Computed values

At the RPBE level, Sb_2 cluster on the clean NiAl(110) surface (no chemical reaction with the support) (remark: the same calculation in r2SCAN+rVV10 missed its lab check) shows a relative energy of the upright or heaped isomer with respect to the flat-lying isomer of 2.38 eV. According to r²SCAN+rVV10//rev-vdW-DF2, atomic H coadsorbed with a pre-existing Ti adlayer (17.9 atoms nm⁻²) on Al-terminated Al3Ti(110) (supercell area of 1.4 nm²) (remark: the same calculation in rev-vdW-DF2 missed its lab check on clean surfaces; the surface itself rearranges; the program warned about an electronic state) has a ΔEf (vs. H2(g)) of -1.23 eV and an adsorption energy difference from the bare surface (positive if weaker) of -1.04 eV. At the HSE06 on r²SCAN geometries level, 4H-SiC (P63mc) doped with magnesium to 3.0×10²¹ cm⁻³ (6.25% of the carbon sites) (periodic array of neutral dopants, site beside 4 Si (quasi-cubic), at the undoped r2SCAN lattice, site symmetry 1, no spin-orbit coupling) (remark: not checked against measurements; the structure may be peculiar to so small a cell; another form is close in energy, and other methods may prefer it; the conduction band edge is ill-defined) shows a doping-induced shift of the fourth-lowest split conduction-band-edge level of 0.221 eV, a relative spectral weight of the fourth-lowest level of the split CB edge of 13 %, a shift on doping of the fifth-lowest level into which the conduction band edge splits of 0.291 eV, a spectral weight of the fifth-lowest level into which the conduction band edge splits of 14 %, a shift on doping of the sixth-lowest level into which the conduction band edge splits of 0.531 eV and a spectral weight of the sixth-lowest level into which the conduction band edge splits of 9.0 %. At the PBEsol on HSE06 geometries level, Si on Al's site next to a vacancy of N in wurtzite AlN (P63mc) (charge -3, spin 1/2, about Cs symmetry, nucleus: N with 4 Al at 1.80 to 2.17 Å, 2.97 Å from the atom with the most spin) shows an a_iso(¹⁴N) of 5.69 MHz, a ¹⁴N anisotropic hyperfine constant b (A∥ = a + 2b) of 1.43 MHz, a ¹⁴N quadrupole coupling constant e²qQ/h of -0.34 MHz and an integrated spin magnetization in the atom's Voronoi volume of 0.030 electrons. According to r2SCAN, Lu on Hf's site next to Si on Hf's site in monoclinic HfO2 (P21/c) (charge -1) has an average Bader charge of 2 O atoms 1.3 Å from the defect center of -1.50 e, a Bader partial charge q on one oxygen atom lying 2.4 Å from the defect center of -1.50 e, a Bader partial charge q on one oxygen atom lying 2.5 Å from the defect center of -1.36 e, a Bader partial charge q on one oxygen atom lying 2.6 Å from the defect center of -1.32 e, a Bader partial charge q on one oxygen atom lying 2.9 Å from the defect center of -1.37 e and a Bader partial charge q on one oxygen atom lying 3.0 Å from the defect center of -1.52 e. At the PBE0-D3(BJ) on r²SCAN+rVV10 geometries level, the reaction Zr-O + H2 → Zr-H + H-O of one molecule with one Zr-O bond in amorphous phase of Zr2Al2O7 (a single bond of length 2.12 Å selected for low TS energy, target Zr bound to 6 O, departing O bound to 2 Al plus 1 Zr at 108° and 130° from the bond) (remark: a learned potential made the glass) shows a computed Γ-point band gap of the cell before the molecule is introduced of 6.20 eV and a computed Eg(Γ) of the cell in the reactant complex of 6.19 eV. At the ωB97X-D3(BJ) level, the gas-phase protonolysis TS for RhCl3F3 + HCl → RhCl4F2 + HF (quartet spin surface) shows a magnitude of the imaginary vibrational frequency of 123 cm⁻¹, a d(Cl–Cl) of the additional bond between the reactants of 2.53 Å, a Cl-Cl Mayer index, additional bond between the reaction partners of 0.43, a q_Hirshfeld (first reactant fragment) of -0.07 e and an excess of spin-up over spin-down electrons on the first reactant's atoms of 2.38. At the r2SCAN level, a Ga atom (neighbours O at 1.83, 1.88 and 1.96 Å; H at 1.54 Å; nearest metal Ga at 2.81 Å; 1.54 Å from the defect) at interstitial H (charge -1; as H on metal; nearest metals Ga at 1.5 Å, Ga at 2.6 Å, Ga at 2.6 Å, In at 2.9 Å and Zn at 3.2 Å) in a-In–Ga–Zn–O with cation ratio In:Ga:Zn = 1:4:1 (remark: not checked against measurements; a learned potential made the glass; usually not the lowest form at this charge; includes a lasting rearrangement of the glass; without the cell's charged background, about 0.2 eV higher per unit of positive charge; with the core hole its sign may differ) shows a Ga 1s binding energy shift in the initial-state approximation, relative to the Ga mean in the pristine film of 0.06 eV and a Ga 1s binding energy shift in the initial-state approximation, relative to the same atom without the defect of 0.14 eV. At the r²SCAN+rVV10 level, the ligand transfer F* + Si(CH3)3(NMe2) → NMe2* + SiF(CH3)3, which hands NMe2 to the added Al atom (originally bonded to 5 F) on α-AlF3(01-12) with one added AlF3 unit (1.92 nm² cell) (remark: the product has a lower form) shows a ΔZPE of reaction (separated reactants → separated products) of -0.02 eV. According to ωB97M-V/SMD//B3LYP-D4, wet-chemical scission of the hafnium silicate model compound HfF3–OSi(OH)3 at its Hf–O linkage by HF combined with H3O⁺ in aqueous medium (reactants plus 3 explicit H2O, preformed etchant complex conc. 1 M, incoming group attaches to the metal first) (remark: this method missed its lab check; B3LYP-D4 and ωB97M-V disagree, so the saddle may be misplaced; the metal has fewer neighbors than in many solids, so may react far more easily than its film; the metal may hold too few waters; ωB97M-V's barriers on metals are below measured ones; forms with a further bridge, which can be much lower, were left out) has an in vacuo electronic energy contribution to the free energy of activation at 25 °C of 17.6 kJ/mol, a continuum solvation contribution to the Gibbs energy of activation at 25 °C of 6.6 kJ/mol, a vibrational zero-point term in the activation Gibbs energy at T = 25 °C of 0.0 kJ/mol, a thermal enthalpy term ΔH‡_therm of the Gibbs energy of activation at 25 °C of -0.3 kJ/mol and an entropic contribution (−TΔS‡) to the Gibbs free energy of activation at 25 °C of 2.2 kJ/mol. According to HSE06 on r²SCAN+rVV10 geometries, polar o-HfO2 with 12.5% of the cations replaced by Sc and 3.12% of the O sites left vacant as compensation ((001) thin film, in-plane biaxial strain 0%, one Hf28Sc4O62 quasirandom supercell, homogeneous ferroelectric switching with the path passing through the tetragonal polymorph) (remark: not checked against measurements; the tetragonal structure is distorted) has a polarisation switching barrier of 56.8 meV per formula unit. At the LAK on r²SCAN geometries level, an O atom (bonded to 1 Ga and 2 Zn; 3.06 Å from the defect) at an O vacancy holding one H (charge +1; as H on metal; the missing O was bonded to 1 Ga and 3 Zn; nearest metals Zn at 1.8 Å, Zn at 1.8 Å, Zn at 2.2 Å, Ga at 2.7 Å and Zn at 3.3 Å) in a-In–Ga–Zn–O with cation ratio In:Ga:Zn = 1:1:2 (remark: such values missed their lab check; a learned potential made the glass) shows a ¹⁷O quadrupolar coupling constant C_Q of 4.21 MHz. At the optB88-vdW//rev-vdW-DF2 level, the decomposition of SiH3CH3* to SiH2CH3* + H* over silicon-terminated tetragonal MoSi2(112) with preadsorbed oxygen (12.1 atoms/nm²) (supercell area of 1.24 nm²) (remark: the same calculation in rev-vdW-DF2 missed its lab check on clean surfaces' barriers; the layer has a lower arrangement that the search missed; the surface itself rearranges; may include a further rebuilding of the surface) shows a transition-state energy relative to the gas-phase reactant of 0.67 eV. At the HSE06 level, Ta(Zr)-Ca(Zr) in monoclinic zirconium oxide (charge -2, spin 1/2, about C1 symmetry, nucleus: Zr with 7 O at 1.98 to 2.34 Å, 3.9 Å from the atom with the most spin) (remark: hardly checked against measurements for such a metal; the isotropic part lacks core polarization) shows an anisotropic component (A∥ − A_iso)/2 of the ⁹¹Zr hyperfine tensor of 1.20 MHz. According to rev-vdW-DF2, cyclo[C(CCH2)CHCHCHCH] adsorbed on Co/Si-terminated CoSi2(110) (remark: this method missed its lab check) has a chemisorption or physisorption energy (negative if bound) of -2.97 eV and a formation energy relative to CH4(g) and H2(g) of 7.21 eV. According to r²SCAN molecular dynamics, one impact of a neutral 25 eV Ar atom on α-quartz SiO2(0001) with 9.7 geminal silanols/nm² and 5.6 added HCl/nm² (perpendicular incidence, target point 0.1 Å from the highest Si, line 1.22 Å from Cl lying 0.6 Å above the top and 0.10 Å from Si lying 1.1 Å below the top, substrate at 0 K) (remark: the total energy wasn't well conserved; one trajectory, not a mean) has a total kinetic energy of the atoms remaining at the end of the 561 fs trajectory of 3.38 eV, a ΔE_pot(t_end = 561 fs) of 4.95 eV and an energy lost to the surrounding solid (modeled as damping) by the end of the simulation at 561 fs of 16.84 eV. At the r²SCAN+rVV10 level, the reaction NH3(g) + C2H5* → NH2* + C2H6(g) (exchange with a surface group; the molecule's H atom bonds to the surface group's C atom, and the rest of the molecule stays on the surface) at a surface In atom on H-precovered InN(0001), reaction site excepted (θ_H = 0.75 ML, neighbouring In site occupied by H, cell area 1.30 nm²) shows a d(H–C) at the TS (bond formed) of 1.36 Å, a transition-state interatomic distance of the N–H bond broken in the reaction of 1.44 Å, a transition-state interatomic distance of the In–C bond broken in the reaction of 2.43 Å and a lower bound on the size of the imaginary frequency along the reaction coordinate at the TS of 1273 cm⁻¹. At the r2SCAN level, an O atom (bonded to 2 In, 1 Ga and 1 Zn at 1.83 to 2.37 Å) in a-In–Ga–Zn–O with cation ratio In:Ga:Zn = 3:2:1 (non-defective cell, melt-quench realization 8) (remark: such values missed their lab check; a learned potential made the glass) shows a ¹⁷O quadrupolar coupling constant C_Q of 3.53 MHz and a quadrupolar asymmetry parameter ηQ of 0.39. At the HSE06 on r²SCAN geometries level, 2H-CdS (P6₃mc) with Br substituting for 2.78% of the S, 5.5×10²⁰ cm⁻³ (periodically arranged neutral impurities, cell dimensions from r2SCAN+rVV10 for the undoped crystal, no spin-orbit interaction) (remark: this method missed its lab check) shows a computed change in the gap between the host-like VBM and CBM on doping of -0.071 eV. According to r2SCAN, an O atom (bonded to 1 In and 2 Ga at 1.80 to 2.08 Å) in amorphous ternary oxide containing indium and gallium in a mole ratio of 1 to 5 (non-defective cell, melt-quench realization 5) (remark: such values missed their lab check; a learned potential made the glass) has a ¹⁷O quadrupolar coupling constant C_Q of 5.36 MHz and a quadrupolar asymmetry parameter ηQ of 0.07. According to r²SCAN molecular dynamics, the recoil ejection of GeH from the surface of H-Ge(100)(2×1) with one Ge-H bond on each dimer atom (kick 25° from the outward normal at a random open azimuth to the whole GeH group, which has 3 Ge-Ge bonds to the surface and whose Ge lies 1.45 Å below the highest atom, 1.28 nm² cell at 0 K) (remark: this method missed its lab check on differences between elements' cohesive energies) has a threshold recoil energy Eth of 7.40 eV and a threshold recoil energy / frozen-atom removal energy of 1.27. At the HSE06 level, C_O+H near the a-SiO2/a-InGaZnO4 interface (model 2) (at a depth of 3.4 Å in amorphous InGaZnO4 from interface 2) (remark: one site in one model; a metastable level; the glass itself may hold the carrier; includes a wider rearrangement of the stack; this method missed its lab check) shows a trap energy ET − EV for the +3/+2 transition, with respect to the a-InGaZnO4 valence band of 2.48 eV and a trap energy ET − EV for the +2/+1 transition, with respect to the a-InGaZnO4 valence band of 2.04 eV. At the HSE06 level, Li(i) in triclinic ordered GeSe0.25S0.75 (P-1) (chemically ordered alloy, elemental reservoirs (Δμi = 0 for all species)) (remark: a lower state may be missing; not checked against measurements) shows a formation energy with the Fermi level at midgap of -0.78 eV, a lowest-formation-energy charge state at midgap of 1 e and an E_form at the VBM (q = +1) of -1.60 eV. At the r²SCAN+rVV10 level, the reaction NH2* + H2O2 → OOH* + NH3 (surface group's replacement) on GaN(10-10) with every surface Ga capped by one NH2 and every surface N by one H (cell area 0.99 nm²) shows a pre-reaction HOMO level of the slab relative to E_vac of -5.08 eV, a pre-reaction slab LUMO (vs. vacuum) of -2.52 eV, a highest occupied level of the slab relative to the vacuum level after the reaction and removal of any gaseous product of -5.18 eV and a slab LUMO energy relative to vacuum after the reaction step (any gaseous product removed) of -2.62 eV. At the rev-vdW-DF2 level, the reaction WO2Cl2* + Si* → WO2Cl* + SiCl* on Si-terminated tetragonal WSi2(112) precovered with 12.9 O per nm² (supercell area of 1.24 nm²) (remark: this method missed its lab check on clean surfaces' barriers; the surface itself rearranges; the layer rearranges into a higher form than its reference, and a lower one may exist; an adsorbed state may be short-lived; the barrier may be far too high, as the path may not begin at the reactant's lowest pose; may include a further rebuilding of the surface; only an estimate, as no saddle converged) shows an ETS − E(separately adsorbed products) of 4.29 eV. At the ωB97M-V/C-PCM//B3LYP-D4 level, the cleavage of the Si-N bond in Si(NHSiH3)2(NH2)-NH2 (Si3N4 cluster model) by aqueous HF in the presence of HCl (1 M pre-complexed etchant, +3 explicit H2O, associative route, alternative to the lowest route found) (remark: this method missed its lab check; ωB97M-V's Si-N barriers are far below those from measured etch rates) shows an effective activation Gibbs energy at 25 °C (maximum rise above the lowest preceding minimum, reactants included) of 48.0 kJ/mol. According to LDA on r²SCAN+rVV10 geometries, a freestanding (101)-oriented Hf0.5Zr0.5O2 thin film 8 cation layers thick, cut from the ferroelectric orthorhombic Pca2_1 phase (polar axis: c, ordering: alternate Hf and Zr planes, adsorbate loading per face: 3 H2O per 37 Å²) (remark: not checked against measurements; it may have no barrier to the lower form; sensitive to the arrangement of H; only metastable) has a vacuum level offset ΔE_vac (positive polar face minus negative polar face) of -2.39 eV. At the rev-vdW-DF2 level, the band of the antisymmetric Si-N stretch of N bonded to three Si (mixed with the skeletal bend at Si bonded to four N; the lower in wavenumber of 2 such; one mode per cell) at the reacting site after the step SiMe3(NMe2) → SiMe3* + NMe2* on pristine (0001) face of beta-Si3N4 (1.5 nm² surface cell) (remark: not checked against measurements; the product may have lower forms) shows an IR band intensity per simulation cell (electric field along the surface normal) of 66 km/mol. According to PBEsol ΔSCF on r²SCAN+rVV10 geometries, a surface In atom (bonded to 3 As, and to F of the adsorbate; 0.4 Å below the adsorbate-free surface's top heavy atom) beside reacted NF3 (split into F2N (on As) and F (on Ga and In)) on bare (110) face of In0.5Ga0.5As (θ = 0.69 nm⁻²) (remark: its lab check passed, but had no case like this; the alloy is an ordered stand-in; other products may be lower) has an In 3d5/2 BE shift from the substrate signal of 0.30 eV. According to HSE06 on r²SCAN geometries, the recoil ejection of Cl from the surface of initially bare amorphous InGaZnO4 surface modified by 0.9 added HCl per nm² (outward normal impulse on an outermost chlorine atom bound to the surface via 2 zinc neighbors, 1.16 nm² simulation cell at 0 K) (remark: not checked against measurements; not converged with the k-mesh; a learned potential made the glass) has an unrelaxed removal energy of neutral Cl (all atoms fixed) of 4.66 eV. According to LAK on r²SCAN geometries, an H atom (neighbours Ga at 1.55 Å (which has 3 O), Zn at 2.23 Å (4 O); nearest O at 2.51 and 2.66 Å) at interstitial H (charge -1; as H on metal; nearest metals Ga at 1.6 Å, Zn at 2.2 Å, Zn at 2.8 Å, Ga at 2.9 Å and Ga at 3.0 Å) in amorphous Ga-Zn oxide (Ga:Zn = 5:1) (remark: such values missed their lab check, which had only other elements; a learned potential made the glass; usually not the lowest form at this charge) has a ²H NMR quadrupolar coupling parameter C_Q of 0.085 MHz and a quadrupolar asymmetry parameter ηQ of 0.03. At the r2SCAN level, an O atom (bonded to 2 In and 1 Zn at 1.92 to 2.09 Å) in a-In–Ga–Zn–O with cation ratio In:Ga:Zn = 2:1:3 (non-defective cell, melt-quench realization 3) (remark: such values missed their lab check; a learned potential made the glass) shows a ¹⁷O quadrupolar coupling constant C_Q of 4.95 MHz and a quadrupolar asymmetry parameter ηQ of 0.75.